First-principles data

With r2SCAN, we obtain for Ru2CoNi2Al3 [R3m] a net moment of 0.36 μB per atom.
Calculations on TiMnAu4Zn2 [P4/mmm] with r2SCAN yield a net moment of 0.55 μB per atom.
With PBEsol, we obtain for TiVO4 [Cmmm] a net moment of 0.17 μB per atom.
With PBEsol, we obtain for MnFe9CoPt [I4/mmm] (I4/mmm order with 0% unlike pairs) a net moment of 2.08 μB per atom.
Calculations on Ba2CaMnO6 [Fm-3m] with HSE06 yield a net moment of 0.10 μB per atom.
With r2SCAN, we obtain for YMnTiSn2 [I-4m2] (remark: doubtful) a net moment of 0.36 μB per atom.
With HISS, we obtain for a 2D sheet of GdI3 a net moment of 1.75 μB per atom.
With LDA, we obtain for Na2Fe2OSe2 [I4/mmm] (up-up-down-down spin configuration) a net moment of 0.00 μB per atom.
Calculations on Sc5Co4Sb [P4/mmm] (moments aligned ferromagnetically) with r2SCAN yield a net moment of 0.15 μB per atom.
Calculations on CoRh6Au [P4/mmm] with HISS (remark: not the ground state) yield a net moment of 0.04 μB per atom.
With WC, we obtain for TiFe2Al [P4/mmm] (biaxially strained by -2.25% in the (100) plane) a net moment of 0.03 μB per atom. Experiment gives unstrained TiFe2Al (phase not stated) a saturation moment per atom of 0.0275 μB (4.2 K).
With r2SCAN, we obtain for TiNbCo5Ni [Pmm2] (remark: doubtful) a net moment of 0.45 μB per atom.
Calculations on Mg2CoO3 [Immm] with PBEsol (remark: not the ground state) yield a net moment of 0.00 μB per atom.
Calculations on VMo2TaSe8 [P3m1] (uniaxially strained by +1.5% along [11-20]) with rev-vdW-DF2 yield a net moment of 0.07 μB per atom.
With PBEsol, we obtain for Mn2Co21B6 [Fm-3m] (biaxially strained by +1.5% in the (001) plane) a net moment of 0.89 μB per atom.
Calculations on Sc3CoIn2 [P4/mmm] (at 5 GPa) with PBEsol+SOC yield a net moment of 0.00 μB per atom.
Calculations on ReAu3Cu [C2/c] (biaxially strained by -1% in the (100) plane) with r2SCAN yield a net moment of 0.44 μB per atom.
With PBEsol, we obtain for KGdTe2 [R-3m] a net moment of 1.75 μB per atom.
Calculations on Mg4Ce2PtCu [Amm2] (+2.25% shear, axes [100] and [010]) with PBEsol yield a net moment of 0.21 μB per atom.
Calculations on Sc2Fe3Ir [R-3m] (moments aligned ↑↑↓) with PBEsol yield a net moment of 0.17 μB per atom.
With MS2, we obtain for Mn2Ge [P6_3/mmc] (biaxially strained by +1.5% in the (0001) plane) a net moment of 1.25 μB per atom.
With LDA, we obtain for AlB2-type USi2 a net moment of 0.38 μB per atom.
Calculations on FeOI [P2/c] with rVV10 yield a net moment of 0.00 μB per atom.
With MS-B86bl, we obtain for V2Mn3Al [Cmmm] (remark: doubtful) a net moment of 0.66 μB per atom.